{"formula": "FeZrF6", "sg": "#2", "xc": "r2SCAN+U", "gravimetric heat capacity at constant volume (298 K) [J/g·K]": 0.651}
{"formula": "SnNb2O6", "sg": "R3m", "xc": "r2SCAN meta-GGA", "root-mean-square displacement of Sn along one axis at 298 K [Å]": 0.127, "root-mean-square displacement of Nb along one axis at 298 K [Å]": 0.072, "root-mean-square displacement of O along one axis at 298 K [Å]": 0.095}
{"formula": "CaBi2O4", "sg": "#15", "case": "electrons as charge carriers", "xc": "r2SCAN + spin-orbit coupling", "maximum PF/τ at room temperature [×10¹⁰ W/(m K² s)]": 7.0, "maximum PF/τ at 600 K [×10¹⁰ W/(m K² s)]": 12, "maximum PF/τ at 900 K [×10¹⁰ W/(m K² s)]": 14}
{"formula": "BaSnGe3O9", "sg": "#188", "xc": "r2SCAN meta-GGA", "computed min. direct gap (incl. SOC) [eV]": 3.83}